{"formula": "P3Y7", "sg": "P6_3mc, no. 186", "xc": "r²SCAN+rVV10", "states at the Fermi level per eV per atom of its element (Y 4d)": 0.82, "states at the Fermi level per eV per atom of its element (P 3p)": 0.10}
{"formula": "GaTh", "sg": "Pnma, no. 62", "xc": "r2SCAN", "states at the Fermi level per eV per atom of its element (Th 6d)": 0.89, "states at the Fermi level per eV per atom of its element (Th 5f)": 0.19, "states at the Fermi level per eV per atom of its element (Ga 4s)": 0.022, "states at the Fermi level per eV per atom of its element (Ga 4p)": 0.25}
{"formula": "Al2CrIr2MgTi2", "sg": "P-4m2, no. 115", "xc": "r2SCAN", "states at the Fermi level per eV per atom of its element (Ti 3d)": 0.21, "states at the Fermi level per eV per atom of its element (Cr 3d)": 0.68, "states at the Fermi level per eV per atom of its element (Ir 5d)": 0.084, "states at the Fermi level per eV per atom of its element (Al 3p)": 0.044}
{"formula": "LaRhZr", "sg": "P4/nmm, no. 129", "xc": "r2SCAN", "states at the Fermi level per eV per atom of its element (La 5d)": 1.13, "states at the Fermi level per eV per atom of its element (La 4f)": 0.094, "states at the Fermi level per eV per atom of its element (Zr 4d)": 0.90, "states at the Fermi level per eV per atom of its element (Rh 4d)": 0.25}